Task: estimate the HSE06 result for the (100) surface of PdF4 in Fdd2 (13.8 Å film).
Answer: electron affinity 8.56 eV

Task: estimate the r2SCAN+rVV10 result for an atomically thin sheet of CoI3 in #148 (thickness of 3 layers).
Answer: electron affinity 4.70 eV

Task: estimate the PET-OMat-S (machine-learned potential) result for the Ga_{Sb} defect in Pd6Ge2Sb in #157 (1/6 substitution).
Answer: substitution energy -0.67 eV

Task: estimate the r2SCAN result for the Bi_{Mn} defect in MnAl12 in #204 (1/4 substitution).
Answer: lattice constant a 7.530 Å, mean distance from the doped site to its 12 nearest neighbours 2.976 Å and change in volume per atom 4.730 %

Q: What does r2SCAN give for Au6AgIn2Sb in #8?
A: The density of states within about 0.4 eV of the Fermi level is 0.274 states/eV per atom.

Task: estimate the HSE06 result for K2AgAuS2 in #12.
Answer: formation energy -0.80 eV/atom

Task: estimate the SOGGA result for Y3RhPd2InSn2 in #38 (remark: doubtful: it includes the strain energy of another functional's geometry).
Answer: formation energy -0.94 eV/atom

Q: What does PBEsol give for the (110) L21 TiMn2Al surface (d_slab = 4.2 Å) (remark: doubtful)?
A: The work function is 4.31 eV.

Task: estimate the MACE-MPA-0 (machine-learned potential) result for the Zn_{In} defect (site 2 of 2) in Au15AgIn4 in #123 (1/8 substitution).
Answer: substitution energy -0.03 eV

Task: estimate the optB88-vdW result for La3In2Ga2 in C2/m.
Answer: density of states within about 0.2 eV of the Fermi level 0.804 states/eV per atom

Q: What does PET-OMAD-S (machine-learned potential) give for a neutral Ga vacancy (next to 1 N) in Ga5NAs4 in Imm2 (30-atom cell, from the pure elements)?
A: The formation energy is 2.87 eV.

Q: What does r2SCAN give for Al substituting for Ge (site 6 of 8) in Ge4Si3 in Cm (1 in 24)?
A: The lattice constant a is 17.19 Å, the lattice constant b is 3.934 Å, the lattice constant c is 9.646 Å, the mean distance from the doped site to its 4 nearest neighbours is 2.441 Å and the change in volume per atom is 0.246 %.

Task: estimate the PBEsol result for the neutral V_{Sb} defect (site 1 of 3) in ordered In0.2Ga0.8P0.4Sb0.6 in #160 (supercell size: 30 atoms, reference: pure elements).
Answer: formation energy 2.69 eV

Q: What does LDA (VWN) give for La2AuZnSi2 in #187?
A: The density of states within about 0.2 eV of the Fermi level is 0.867 states/eV per atom.

Q: What does BEEF-vdW give for the neutral V_{Cd} defect (site 4 of 4) in ordered Cd0.5Zn0.5S0.875Te0.125 in #6 (supercell of 32 atoms) (remark: doubtful: the moment doesn't fit the electron count, so bands are partly filled on this k-mesh)?
A: The net spin moment of the cell is 1.323 μB and the largest spin moment on one atom is 0.154 μB.

Task: estimate the r2SCAN result for the Pb_{Al} defect (site 2 of 3) in La2Au3AgAl4 in #21 (1/12 substitution).
Answer: density of states within about 0.4 eV of the Fermi level 0.481 states/eV per atom

Q: What does MS1 give for a thin (0001)-oriented layer of Hf2Se (≈12 Å thick, Hf → Zr substitution at the outermost Hf sites)?
A: The density of states within about 0.2 eV of the Fermi level is 1.143 states/eV per atom.

Task: estimate the r2SCAN+D4 result for K2BaThS4 in #10.
Answer: theoretical widest gap near the Fermi level 2.704 eV and theoretical gap between filled and empty levels 2.704 eV

Q: What does LDA give for the neutral V_{Hg} defect (next to 4 Se) in ordered Cd0.5Hg0.5Se0.75Te0.25 in #156 (supercell size: 32 atoms, reference: pure elements) (remark: doubtful: it includes the strain energy of another functional's geometry)?
A: The formation energy is 2.60 eV.

Q: What does AM05 give for P substituting for Te in CaGeTe2 in R-3m (1 in 14) (remark: doubtful: it includes the strain energy of another functional's geometry)?
A: The substitution energy is 1.41 eV.

Task: estimate the LDA result for Y3CTe in Cmcm.
Answer: density of states within about 0.2 eV of the Fermi level 0.803 states/eV per atom

Q: What does PET-OMat-S (machine-learned potential) give for the (101) surface of Ti5CrRh4 in P4/mmm (11.7 Å film)?
A: The surface energy is 2.30 J/m2.

Task: estimate the r2SCAN result for the Sb_{Se} defect in Pb2SnS2Se in #164 (1/4 substitution) (remark: doubtful).
Answer: substitution energy 1.88 eV

Q: What does r2SCAN+SOC give for the (11-20) Sr2IrZn surface in #160 (d_slab = 19.5 Å)?
A: The density of states within about 0.2 eV of the Fermi level is 0.626 states/eV per atom.